- tetragonal ZnGa2Se4 (zinc gallium selenide) in P-42m, point defect Ge_Ga, 1-in-8 replacement: TPSSh (remark: doubtful) total spin moment per cell 0.500 Bohr magnetons, maximum site-projected spin moment 0.080 Bohr magnetons
- orthorhombic GdGePd2Si in Cmcm: BEEF-vdW (remark: doubtful: it includes the strain energy of another functional's geometry) mixing enthalpy with respect to I4/mmm GdPd2Si2 and I4/mmm GdPd2Ge2 -0.677 meV atom⁻¹